Measurements on FeO(OH) (goethite (α), Pnma) find a formation enthalpy of -559.3 kJ/mol (298 K).
Q: What does r2SCAN+U give for epsilon-FeO(OH) (Pmn21)?
A: The formation energy is -1.48 eV per atom.

Q: What does DFT-r2SCAN give for La4PdSn8 (Pmm2)?
A: The formation energy is -0.75 eV per atom.

Q: What does r2SCAN+U give for Np(PO4)Cl (C2/m)?
A: The formation energy is -2.87 eV per atom.

Task: estimate the r2SCAN+U result for CsFeO2 (Pbca).
Answer: formation energy -1.78 eV per atom

Q: What does r2SCAN+rVV10 give for Y2SnAt2 (R-3m)?
A: The formation energy is -1.17 eV per atom.

Task: estimate the DFT-r2SCAN result for Sr3Cu9Si2 (Immm).
Answer: formation energy -0.12 eV per atom

Q: What does r2SCAN+rVV10 give for C15H13FN2O (C2)?
A: The formation energy is -0.14 eV per atom.

Q: What does DFT-r2SCAN give for BaSrCr2O8 (R-3)?
A: The formation energy is -2.52 eV per atom.

Task: estimate the r2SCAN+rVV10 result for Sc12Ir3Br16 (P-1).
Answer: formation energy -1.64 eV per atom

Task: estimate the DFT-r2SCAN result for Sc2CoPt (P4/mmm).
Answer: formation energy -0.85 eV per atom

Q: What does DFT-r2SCAN give for Mg3NiSi3 (C2/m)?
A: The formation energy is -0.22 eV per atom.

Task: estimate the DFT-r2SCAN result for SrCu2Sn2 (C2/m).
Answer: formation energy -0.38 eV per atom

Q: What does r2SCAN+U+rVV10 give for Cu5PuBr12 (C2/m)?
A: The formation energy is -0.76 eV per atom.

Task: estimate the DFT-r2SCAN result for Ba5Au4Zn (P4/mmm).
Answer: formation energy -0.64 eV per atom

Q: What does r2SCAN+U give for ZnFe3(P2O7)2 (P21/c)?
A: The formation energy is -2.19 eV per atom.

Q: What does DFT-r2SCAN give for Ra2CuWO6 (I4/mmm)?
A: The formation energy is -2.41 eV per atom.

Q: What does DFT-r2SCAN give for Ba2Zn5Sn (Cmcm)?
A: The formation energy is -0.29 eV per atom.

Q: What does DFT-r2SCAN give for Sr2MgPd4In3 (P-4m2)?
A: The formation energy is -0.67 eV per atom.

Q: What does DFT-r2SCAN give for Cu4Zn2Ga3 (C2/m)?
A: The formation energy is 0.00 eV per atom.

Q: What does DFT-r2SCAN give for Pt9Cu2Zn (P4/mmm)?
A: The formation energy is -0.22 eV per atom.

Task: estimate the r2SCAN+rVV10 result for CsTl2AgI4 (Cmcm).
Answer: formation energy -0.86 eV per atom

As measured, UOCl (P4/nmm) has a formation enthalpy of -833.9 kJ/mol (298.15 K, solution calorimetry).
Q: What does r2SCAN+rVV10 give for UOCl (R-3m)?
A: The formation energy is -2.91 eV per atom.

Q: What does r2SCAN+rVV10 give for Ta2WTe4Se2 (P3m1)?
A: The formation energy is -0.39 eV per atom.

Task: estimate the DFT-r2SCAN result for IrPd5Al6 (Immm).
Answer: formation energy -0.90 eV per atom